DFT results

Compound & Space group & Case & Method & Remark & Result \\
\hline
tetragonal Pt$_4$Ti$_3$ & I4/mmm & in the Ti$_3$Cu$_4$ lattice & DFT-r2SCAN & - & near-Fermi-level density of states (DOS, window half-width ≈ 0.2 eV) 0.723 states/eV per atom \\
omega-titanium & - & uniaxial strain ε = +1% along [0001] & TPSS & doubtful: the average over energy may be far from the value at the Fermi level itself, and can even change the other way & near-Fermi-level density of states (DOS, window half-width ≈ 0.2 eV) 0.973 states/eV per atom \\
Hf-Mo-W-Pb compound Hf4MoWPb2 & P4/mmm, tetragonal & +3% biaxial strain in the (100) plane, other dimensions held & DFT-r2SCAN & - & near-Fermi-level density of states (DOS, window half-width ≈ 0.2 eV) 0.486 states/eV per atom; ⟨σ$_∥$⟩ (tension positive) 7.061 GPa \\
orthorhombic CuNi$_4$Nd & Cmmm & -0.75% equibiaxial strain in (001) & DFT-PBEsol & doubtful: the run may have ended in a false, metastable or unconverged electronic or spin state & near-Fermi-level density of states (DOS, window half-width ≈ 0.2 eV) 2.324 states/eV per atom; spin polarisation near the Fermi level 76.04 %; total energy per atom referenced to zero strain 0.172 meV per atom \\
tetragonal Al$_3$IrFe$_2$ & P4/mmm & - & DFT-r2SCAN & - & near-Fermi-level density of states (DOS, window half-width ≈ 0.2 eV) 0.601 states/eV per atom; spin polarisation near the Fermi level -70.88 %; highest spin magnetic moment among all atomic sites 0.772 μB \\
tetragonal Sc$_4$PTe$_4$ & I4/m & - & MVS & - & near-Fermi-level density of states (DOS, window half-width ≈ 0.2 eV) 0.454 states/eV per atom \\
Y4Co3Zn & Pmm2 & +1% biaxial strain in the (010) plane & DFT-PBEsol & - & near-Fermi-level density of states (DOS, window half-width ≈ 0.2 eV) 1.033 states/eV per atom; spin polarisation near the Fermi level -23.28 %; highest spin magnetic moment among all atomic sites 0.764 μB; total energy per atom referenced to zero strain 0.910 meV per atom; ⟨σ$_∥$⟩ (tension positive) 0.787 GPa \\
tetragonal Nb$_3$S$_2$ & I4/mmm & - & GFN1-xTB (tight binding) & doubtful: it relaxed to a cell whose proportions differ from the given one's by over 8% & near-Fermi-level density of states (DOS, window half-width ≈ 0.2 eV) 1.517 states/eV per atom; G$_{VRH}$ 40.61 GPa; isotropic Young's modulus in the Voigt–Reuss–Hill (VRH) scheme 103.8 GPa; C$_{11}$ 120.4 GPa; C$_{12}$ 74.95 GPa; C$_{13}$ 45.70 GPa \\
rhombohedral Ta$_3$W$_2$C$_5$ & R$\bar{3}$m & in the W$_2$Zr$_3$C$_5$ lattice & TM & - & near-Fermi-level density of states (DOS, window half-width ≈ 0.2 eV) 0.436 states/eV per atom \\
tetragonal Al$_5$CuRh$_4$ & P4/mmm & (001) biaxial strain, ε$_∥$ = +2.4%, ε$_⊥$ = 0 & DFT-PBEsol & doubtful & near-Fermi-level density of states (DOS, window half-width ≈ 0.2 eV) 0.318 states/eV per atom \\
cubic perovskite MoBaO$_3$ & - & - & HISS & - & near-Fermi-level density of states (DOS, window half-width ≈ 0.2 eV) 0.300 states/eV per atom \\
tetragonal Ag$_3$AuCa & I4mm & - & LAK & - & near-Fermi-level density of states (DOS, window half-width ≈ 0.2 eV) 0.369 states/eV per atom \\